a learned potential, on a structure that the potential relaxed and DFT didn't run on platinum cadmium silicide (Pt4Cd2Si) (P4/mmm) finished: volume after relaxation with a machine-learning interatomic potential instead of DFT = 15.92 Å3/atom, ΔE_f with both energy and relaxation from an ML potential instead of DFT = -0.467 eV/atom, MLIP energy above competing phases (MLIP-relaxed structure, no DFT relaxation) = 32 meV per atom
a learned potential, on a structure that the potential relaxed and DFT didn't run on lithium technetium hydride (Li4Tc8H3) (P-3m1) finished: volume after relaxation with a machine-learning interatomic potential instead of DFT = 11.67 Å3/atom, ΔE_f with both energy and relaxation from an ML potential instead of DFT = -0.121 eV/atom, MLIP energy above competing phases (MLIP-relaxed structure, no DFT relaxation) = 70 meV per atom
a learned potential, on a structure that the potential relaxed and DFT didn't run on SrS4O13 (C2/c) finished: volume after relaxation with a machine-learning interatomic potential instead of DFT = 15.38 Å3/atom, MLIP energy above competing phases (MLIP-relaxed structure, no DFT relaxation) = 24 meV per atom
a learned potential, on a structure that the potential relaxed and DFT didn't run on BeLi12Te3F8 (I-43m) finished: volume after relaxation with a machine-learning interatomic potential instead of DFT = 12.61 Å3/atom, ΔE_f with both energy and relaxation from an ML potential instead of DFT = -2.450 eV/atom, MLIP energy above competing phases (MLIP-relaxed structure, no DFT relaxation) = 69 meV per atom
a learned potential, on a structure that the potential relaxed and DFT didn't run on magnesium iridium hydride (Mg2IrH3) (P4/mmm) finished: volume after relaxation with a machine-learning interatomic potential instead of DFT = 11.02 Å3/atom, ΔE_f with both energy and relaxation from an ML potential instead of DFT = -0.347 eV/atom, MLIP energy above competing phases (MLIP-relaxed structure, no DFT relaxation) = 29 meV per atom
a learned potential, on a structure that the potential relaxed and DFT didn't run on Ti2Zr3Si3B (P63/mcm) finished: volume after relaxation with a machine-learning interatomic potential instead of DFT = 15.87 Å3/atom, ΔE_f with both energy and relaxation from an ML potential instead of DFT = -0.851 eV/atom, MLIP energy above competing phases (MLIP-relaxed structure, no DFT relaxation) = 62 meV per atom
a learned potential, on a structure that the potential relaxed and DFT didn't run on molybdenum technetium boride (MoTcB) (Fmmm) finished: volume after relaxation with a machine-learning interatomic potential instead of DFT = 11.60 Å3/atom, ΔE_f with both energy and relaxation from an ML potential instead of DFT = -0.298 eV/atom, MLIP energy above competing phases (MLIP-relaxed structure, no DFT relaxation) = 61 meV per atom
a learned potential, on a structure that the potential relaxed and DFT didn't run on lithium calcium niobium sulfide (LiCaNbS4) (Pnma) finished: volume after relaxation with a machine-learning interatomic potential instead of DFT = 23.69 Å3/atom, ΔE_f with both energy and relaxation from an ML potential instead of DFT = -1.466 eV/atom, MLIP energy above competing phases (MLIP-relaxed structure, no DFT relaxation) = 110 meV per atom
a learned potential, on a structure that the potential relaxed and DFT didn't run on intermetallic CsCd2 (Cmcm) finished: volume after relaxation with a machine-learning interatomic potential instead of DFT = 34.19 Å3/atom, ΔE_f with both energy and relaxation from an ML potential instead of DFT = -0.017 eV/atom, MLIP energy above competing phases (MLIP-relaxed structure, no DFT relaxation) = 35 meV per atom
a learned potential, on a structure that the potential relaxed and DFT didn't run on intermetallic KTl5 (P6/mmm) finished: volume after relaxation with a machine-learning interatomic potential instead of DFT = 31.93 Å3/atom, ΔE_f with both energy and relaxation from an ML potential instead of DFT = -0.012 eV/atom, MLIP energy above competing phases (MLIP-relaxed structure, no DFT relaxation) = 66 meV per atom
a learned potential, on a structure that the potential relaxed and DFT didn't run on scandium magnesium indium boride (ScMg6In3B8) (P3m1) finished: volume after relaxation with a machine-learning interatomic potential instead of DFT = 13.61 Å3/atom, ΔE_f with both energy and relaxation from an ML potential instead of DFT = -0.247 eV/atom, MLIP energy above competing phases (MLIP-relaxed structure, no DFT relaxation) = 23 meV per atom
a learned potential, on a structure that the potential relaxed and DFT didn't run on Na2ZnSbCl (P63/mmc) finished: volume after relaxation with a machine-learning interatomic potential instead of DFT = 24.97 Å3/atom, ΔE_f with both energy and relaxation from an ML potential instead of DFT = -1.038 eV/atom, MLIP energy above competing phases (MLIP-relaxed structure, no DFT relaxation) = 65 meV per atom
a learned potential, on a structure that the potential relaxed and DFT didn't run on sodium barium telluride (Na4BaTe2) (Pm) finished: volume after relaxation with a machine-learning interatomic potential instead of DFT = 36.70 Å3/atom, ΔE_f with both energy and relaxation from an ML potential instead of DFT = -1.022 eV/atom, MLIP energy above competing phases (MLIP-relaxed structure, no DFT relaxation) = 50 meV per atom
a learned potential, on a structure that the potential relaxed and DFT didn't run on Os2Pt (R-3m) finished: volume after relaxation with a machine-learning interatomic potential instead of DFT = 14.25 Å3/atom, ΔE_f with both energy and relaxation from an ML potential instead of DFT = 0.032 eV/atom, MLIP energy above competing phases (MLIP-relaxed structure, no DFT relaxation) = 32 meV per atom
a learned potential, on a structure that the potential relaxed and DFT didn't run on lithium zinc aluminum silicide (Li2ZnAlSi2) (P-4m2) finished: volume after relaxation with a machine-learning interatomic potential instead of DFT = 16.67 Å3/atom, ΔE_f with both energy and relaxation from an ML potential instead of DFT = -0.045 eV/atom, MLIP energy above competing phases (MLIP-relaxed structure, no DFT relaxation) = 178 meV per atom
a learned potential, on a structure that the potential relaxed and DFT didn't run on NaCaBi (Cmc21) finished: volume after relaxation with a machine-learning interatomic potential instead of DFT = 29.25 Å3/atom, ΔE_f with both energy and relaxation from an ML potential instead of DFT = -0.716 eV/atom, MLIP energy above competing phases (MLIP-relaxed structure, no DFT relaxation) = 65 meV per atom
a learned potential, on a structure that the potential relaxed and DFT didn't run on Li4CN2F2 (C2/m) finished: volume after relaxation with a machine-learning interatomic potential instead of DFT = 10.73 Å3/atom, ΔE_f with both energy and relaxation from an ML potential instead of DFT = -1.767 eV/atom, MLIP energy above competing phases (MLIP-relaxed structure, no DFT relaxation) = 60 meV per atom
a learned potential, on a structure that the potential relaxed and DFT didn't run on platinum indium silicide (Pt4In2Si) (P4/mmm) finished: volume after relaxation with a machine-learning interatomic potential instead of DFT = 16.22 Å3/atom, ΔE_f with both energy and relaxation from an ML potential instead of DFT = -0.449 eV/atom, MLIP energy above competing phases (MLIP-relaxed structure, no DFT relaxation) = 138 meV per atom
a learned potential, on a structure that the potential relaxed and DFT didn't run on Ge4Ir2S5 (Cmc21) finished: volume after relaxation with a machine-learning interatomic potential instead of DFT = 17.75 Å3/atom, ΔE_f with both energy and relaxation from an ML potential instead of DFT = -0.529 eV/atom, MLIP energy above competing phases (MLIP-relaxed structure, no DFT relaxation) = 20 meV per atom
a learned potential, on a structure that the potential relaxed and DFT didn't run on Hf2W3Zn (R-3m) finished: volume after relaxation with a machine-learning interatomic potential instead of DFT = 17.58 Å3/atom, ΔE_f with both energy and relaxation from an ML potential instead of DFT = -0.015 eV/atom, MLIP energy above competing phases (MLIP-relaxed structure, no DFT relaxation) = 150 meV per atom
a learned potential, on a structure that the potential relaxed and DFT didn't run on intermetallic NdPt3Be2 (P6/mmm) finished: volume after relaxation with a machine-learning interatomic potential instead of DFT = 14.93 Å3/atom, ΔE_f with both energy and relaxation from an ML potential instead of DFT = -0.970 eV/atom, MLIP energy above competing phases (MLIP-relaxed structure, no DFT relaxation) = -45 meV per atom
a learned potential, on a structure that the potential relaxed and DFT didn't run on sodium thallium telluride (Na2TlTe3) (Cmcm) finished: volume after relaxation with a machine-learning interatomic potential instead of DFT = 34.05 Å3/atom, ΔE_f with both energy and relaxation from an ML potential instead of DFT = -0.571 eV/atom, MLIP energy above competing phases (MLIP-relaxed structure, no DFT relaxation) = 72 meV per atom
a learned potential, on a structure that the potential relaxed and DFT didn't run on ZnBPO5 (P1) finished: volume after relaxation with a machine-learning interatomic potential instead of DFT = 12.52 Å3/atom, ΔE_f with both energy and relaxation from an ML potential instead of DFT = -2.390 eV/atom, MLIP energy above competing phases (MLIP-relaxed structure, no DFT relaxation) = 82 meV per atom
a learned potential, on a structure that the potential relaxed and DFT didn't run on tungsten iridium silicide (WIrSi) (Pnma) finished: volume after relaxation with a machine-learning interatomic potential instead of DFT = 14.00 Å3/atom, ΔE_f with both energy and relaxation from an ML potential instead of DFT = -0.368 eV/atom, MLIP energy above competing phases (MLIP-relaxed structure, no DFT relaxation) = 81 meV per atom